First-principles data

HSE06@PBE predicts that tetragonal K<sub>3</sub>Ta<sub>2</sub>NbO<sub>9</sub> in P4/mmm (biaxial ε<sub>∥</sub> = +2%, (110) plane) has a calculated band gap of 3.4 eV. GW (G0W0 from PBE) gives monoclinic Al<sub>3</sub>PAsSb in Cm a calculated band gap of 1.6 eV. PBE+D2 predicts that trigonal AlBN<sub>2</sub> in P3m1 has a calculated band gap of 2.0 eV. GW (G0W0 from PBE) gives C in Fd-3m a calculated band gap of 5.5 eV. In experiments on it, the band gap is 5.6 eV (diamond, 300 K).